{"compound": "Al₂AsSb", "space_group": "C222", "method": "PET-OMat-S (machine-learned potential)", "minimum optical phonon frequency ω_min at the Γ point (imaginary modes negative) [1/cm]": 70.86}
{"compound": "Cs₂O₆IBr", "space_group": "Cm", "system": "-1% biaxial strain parallel to (001)", "method": "DFT (PBEsol)", "minimum optical phonon frequency ω_min at the Γ point (imaginary modes negative) [1/cm]": 52.44, "mean clamped-ion dielectric constant": 3.387, "zero-frequency electronic refractive index (directional average)": 1.840}
{"compound": "Sn₃Hf₂O₁₀", "space_group": "Cmmm", "method": "MACE-MPA-0 (machine-learned potential)", "minimum optical phonon frequency ω_min at the Γ point (imaginary modes negative) [1/cm]": 62.12}
{"compound": "Mg2SiO4", "space_group": "P-3m1", "system": "+3% biaxial strain in the (10-10) plane", "method": "PET-OMat-S+D3(BJ) (machine-learned potential)", "minimum optical phonon frequency ω_min at the Γ point (imaginary modes negative) [1/cm]": 135.7}
{"compound": "Ga2TeSe", "system": "sheet", "method": "r2SCAN meta-GGA", "minimum optical phonon frequency ω_min at the Γ point (imaginary modes negative) [1/cm]": 51.79}
{"compound": "2H-SiGe", "system": "+3% biaxial strain parallel to (0001)", "method": "revPBE", "minimum optical phonon frequency ω_min at the Γ point (imaginary modes negative) [1/cm]": 63.43}
{"compound": "MgNa₂GeO₄", "space_group": "Pmm2", "method": "DFT (PBEsol)", "minimum optical phonon frequency ω_min at the Γ point (imaginary modes negative) [1/cm]": -250.7}
{"compound": "SnSi₄C₅", "space_group": "R3m", "system": "3 GPa", "method": "DFT (PBE)", "minimum optical phonon frequency ω_min at the Γ point (imaginary modes negative) [1/cm]": 99.44}